crystal & space group & system & functional & remark & result \\
\hline
Ca4Ti4O11 & P1, triclinic & - & r2SCAN meta-GGA & - & total magnetic moment per atom 0.1 μ_B/atom \\
Mg4MnTe4Se(210) surface & I-4, tetragonal & terminated by Mg over Mg2MnTe4Se, from the bulk band edges & r2SCAN+rVV10 & - & E_vac − E_CBM 3.3 eV \\
skippenite (Bi2TeSe2) & R-3m & Ni on Bi's site & r2SCAN+rVV10 with HSE06 band edges & further charges may be stable & zero-phonon line (ZPL) for electron capture at q = +1 0.96 eV; Franck–Condon shift for electron capture at charge +1 0.31 eV; average phonon energy for electron capture in charge state +1 13 meV; lower-bound Huang-Rhys factor for capture of an electron by the defect with charge +1 23.4; classical barrier for nonradiative electron capture in the +1 charge state 0.34 eV; peak emission energy Eem for electron capture at charge +1 (if radiative) 0.65 eV \\
BaTeS3 & Pnma, orthorhombic & - & r2SCAN+rVV10 & - & E_form -1.1 eV/atom \\